Calculated properties

Compound & Symmetry & Functional & Remark & Result \\
\hline
SnCu$_2$MgS$_4$ & P$\bar{4}$2m & DFT-r2SCAN & - & mass density 4.018 g/cm^3; average nearest-neighbor distance 2.343 Å; unit cell dimension a 5.518 Å; length of lattice vector c 5.406 Å; mean bond length between the S site and its 4 nearest neighbours 2.375 Å \\
HgZnTeSe & Cm & DFT-r2SCAN & - & mass density 6.840 g/cm^3; average nearest-neighbor distance 2.573 Å; unit cell dimension a 14.37 Å; b-axis length 4.307 Å; length of lattice vector c 7.532 Å; ∠(a, c) of the conventional cell 100.3 degrees \\
AgPCO & P2$_1$/m & r2SCAN+D3(BJ) & - & mass density 3.627 g/cm^3; average nearest-neighbor distance 1.610 Å; unit cell dimension a 4.333 Å; b-axis length 5.843 Å; ∠(a, c) of the conventional cell 99.62 degrees; average distance from the P site to the atoms in its nearest-neighbour shell 1.665 Å \\
Al$_9$Y$_2$Sr & R$\bar{3}$m & DFT-r2SCAN & - & mass density 3.478 g/cm^3; average nearest-neighbor distance 2.851 Å; unit cell dimension a 5.649 Å; length of lattice vector c 26.35 Å; mean bond length between the Sr site and its 20 nearest neighbours 3.515 Å \\
Cu$_3$Hg$_2$S$_3$Te$_2$ & R3m & DFT-r2SCAN & - & mass density 6.803 g/cm^3; average nearest-neighbor distance 2.374 Å; unit cell dimension a 3.897 Å; length of lattice vector c 52.51 Å; mean bond length between the Cu site and its 4 nearest neighbours 2.384 Å \\
Ge$_6$STe$_5$ & P$\bar{3}$m1 & DFT-r2SCAN & - & mass density 6.018 g/cm^3; average nearest-neighbor distance 2.926 Å; unit cell dimension a 4.163 Å; length of lattice vector c 20.33 Å; mean bond length between the Ge site and its 6 nearest neighbours 2.942 Å \\
CdZnRh$_{10}$ & I4/mmm & DFT-r2SCAN & - & mass density 11.83 g/cm^3; average nearest-neighbor distance 2.672 Å; unit cell dimension a 3.842 Å; length of lattice vector c 22.95 Å; average nearest-neighbor distance around Zn (CN = 12) 2.759 Å; average nearest-neighbor distance around Cd (CN = 12) 2.759 Å \\
CdAgCuGeS$_2$Te$_2$ & P1 & DFT-HSE06 & - & mass density 5.460 g/cm^3; average nearest-neighbor distance 2.430 Å; unit cell dimension a 5.947 Å; b-axis length 5.950 Å; length of lattice vector c 7.055 Å; average nearest-neighbor distance around Cu (CN = 2) 2.323 Å \\
TiRu$_5$Si$_4$ & P4/mmm & DFT-r2SCAN & - & mass density 8.660 g/cm^3; average nearest-neighbor distance 2.537 Å; unit cell dimension a 2.948 Å; length of lattice vector c 14.69 Å; mean bond length between the Ti site and its 8 nearest neighbours 2.613 Å \\
BaCu2SiS4 & I-42m & DFT-r2SCAN & - & mass density 4.203 g/cm^3; average nearest-neighbor distance 2.320 Å; unit cell dimension a 6.300 Å; length of lattice vector c 8.376 Å; mean bond length between the Ba site and its 4 nearest neighbours 3.052 Å \\
Al$_2$BeSiP$_4$ & I$\bar{4}$2m & DFT-r2SCAN & - & mass density 2.393 g/cm^3; average nearest-neighbor distance 2.259 Å; unit cell dimension a 5.295 Å; length of lattice vector c 10.64 Å; mean bond length between the P site and its 4 nearest neighbours 2.298 Å \\
Y$_6$C$_2$NO$_3$ & C2/m & DFT-r2SCAN & - & mass density 5.749 g/cm^3; average nearest-neighbor distance 2.446 Å; unit cell dimension a 6.038 Å; b-axis length 10.46 Å; length of lattice vector c 6.012 Å; ∠(a, c) of the conventional cell 109.5 degrees \\
Be$_4$HgSe$_2$Te$_3$ & R3m & DFT-r2SCAN & - & mass density 5.688 g/cm^3; average nearest-neighbor distance 2.398 Å; unit cell dimension a 3.971 Å; length of lattice vector c 49.86 Å; mean bond length between the Be site and its 4 nearest neighbours 2.403 Å \\
PbMnAg$_2$Te$_4$ & I$\bar{4}$2m & DFT-r2SCAN & - & mass density 6.094 g/cm^3; average nearest-neighbor distance 2.746 Å; unit cell dimension a 6.431 Å; length of lattice vector c 13.02 Å; mean bond length between the Mn site and its 4 nearest neighbours 2.691 Å \\
Mo$_2$SiGe & Pmmm & DFT-r2SCAN & - & mass density 8.175 g/cm^3; average nearest-neighbor distance 2.555 Å; unit cell dimension a 3.285 Å; b-axis length 3.915 Å; length of lattice vector c 4.621 Å; mean bond length between the Mo site and its 12 nearest neighbours 2.806 Å \\
GeSc2SeTe3 & R3m & r2SCAN+rVV10 & - & mass density 5.186 g/cm^3; average nearest-neighbor distance 2.778 Å; unit cell dimension a 4.022 Å; length of lattice vector c 42.81 Å; mean bond length between the Sc site and its 6 nearest neighbours 2.875 Å \\
Au$_9$Pd$_2$Li & P$\bar{3}$m1 & DFT-r2SCAN & - & mass density 16.50 g/cm^3; average nearest-neighbor distance 2.848 Å; unit cell dimension a 5.713 Å; length of lattice vector c 7.095 Å; mean bond length between the Au site and its 12 nearest neighbours 2.870 Å \\
Bi$_2$Ca$_2$RbCs & P4mm & DFT-r2SCAN & - & mass density 4.455 g/cm^3; average nearest-neighbor distance 3.462 Å; unit cell dimension a 5.500 Å; length of lattice vector c 8.829 Å; mean bond length between the Bi site and its 4 nearest neighbours 3.237 Å \\
Cs2PbClI3Br2 & Fmm2 & DFT-r2SCAN & - & mass density 4.600 g/cm^3; average nearest-neighbor distance 3.060 Å; unit cell dimension a 11.23 Å; b-axis length 11.64 Å; length of lattice vector c 11.58 Å; mean shortest distance from Br to any other atom 2.765 Å \\
Sn$_3$Mn$_4$Y$_2$Si & Amm2 & DFT-r2SCAN & not the ground state & mass density 6.125 g/cm^3; average nearest-neighbor distance 2.696 Å; unit cell dimension a 6.057 Å; b-axis length 6.019 Å; length of lattice vector c 11.63 Å; average nearest-neighbor distance around Sn (CN = 5) 2.707 Å \\
In$_2$Rh$_4$NbTa$_3$ & Amm2 & DFT-r2SCAN & - & mass density 12.54 g/cm^3; average nearest-neighbor distance 2.710 Å; unit cell dimension a 4.453 Å; b-axis length 4.454 Å; length of lattice vector c 17.05 Å; average nearest-neighbor distance around Ta (CN = 14) 2.959 Å \\
In$_2$GeF$_4$ & I4/mmm & rVV10 & - & mass density 5.003 g/cm^3; average nearest-neighbor distance 2.424 Å; unit cell dimension a 3.969 Å; length of lattice vector c 15.94 Å; mean bond length between the Ge site and its 8 nearest neighbours 2.411 Å \\
SnSrS$_2$ & Cm & DFT-HSE06 & - & mass density 4.188 g/cm^3; average nearest-neighbor distance 2.719 Å; unit cell dimension a 6.002 Å; b-axis length 5.950 Å; length of lattice vector c 6.009 Å; ∠(a, c) of the conventional cell 91.54 degrees \\
Mg$_4$Ca$_2$Eu$_3$Ba$_3$ & I4/mmm & DFT-PBEsol & not the ground state & mass density 3.771 g/cm^3; average nearest-neighbor distance 3.619 Å; unit cell dimension a 5.812 Å; length of lattice vector c 27.25 Å; average nearest-neighbor distance around Ba (CN = 8) 3.695 Å; average nearest-neighbor distance around Eu (CN = 8) 3.695 Å \\
Ba3SrAu2O4Cl2 & Cm & DFT-r2SCAN & - & mass density 5.693 g/cm^3; average nearest-neighbor distance 2.370 Å; unit cell dimension a 19.38 Å; b-axis length 4.240 Å; length of lattice vector c 7.362 Å; ∠(a, c) of the conventional cell 97.37 degrees \\
Au$_3$Zr$_2$ & P4/nmm & DFT-r2SCAN & - & mass density 13.36 g/cm^3; average nearest-neighbor distance 2.898 Å; unit cell dimension a 3.565 Å; length of lattice vector c 15.13 Å; mean bond length between the Zr site and its 10 nearest neighbours 2.987 Å \\
MoCo$_2$VTa$_2$ & C2/m & DFT-r2SCAN & - & mass density 12.30 g/cm^3; average nearest-neighbor distance 2.567 Å; unit cell dimension a 8.437 Å; b-axis length 4.996 Å; length of lattice vector c 4.834 Å; ∠(a, c) of the conventional cell 123.9 degrees \\
inverse spinel SnCd$_2$O$_4$ & Imma & DFT-r2SCAN & - & mass density 6.904 g/cm^3; average nearest-neighbor distance 2.113 Å; unit cell dimension a 6.411 Å; b-axis length 6.457 Å; length of lattice vector c 9.470 Å; average distance from the Cd site to the atoms in its nearest-neighbour shell 2.261 Å \\
MnSrAs & P4/nmm & rVV10 & not the ground state & mass density 5.019 g/cm^3; average nearest-neighbor distance 2.682 Å; unit cell dimension a 3.926 Å; length of lattice vector c 9.336 Å; mean bond length between the Sr site and its 12 nearest neighbours 3.523 Å \\
TlCsTeSe$_4$ & Cm & DFT-r2SCAN & - & mass density 5.468 g/cm^3; average nearest-neighbor distance 2.736 Å; unit cell dimension a 11.21 Å; b-axis length 9.037 Å; length of lattice vector c 5.213 Å; ∠(a, c) of the conventional cell 116.1 degrees \\
Al$_2$Rh$_3$Ba & P6/mmm & DFT-r2SCAN & - & mass density 7.573 g/cm^3; average nearest-neighbor distance 2.645 Å; unit cell dimension a 5.888 Å; length of lattice vector c 3.652 Å; mean bond length between the Al site and its 6 nearest neighbours 2.495 Å \\
CaGeBr4 & C2/m & r2SCAN+rVV10 & - & mass density 3.906 g/cm^3; average nearest-neighbor distance 2.827 Å; unit cell dimension a 14.42 Å; b-axis length 4.104 Å; length of lattice vector c 7.143 Å; ∠(a, c) of the conventional cell 119.6 degrees \\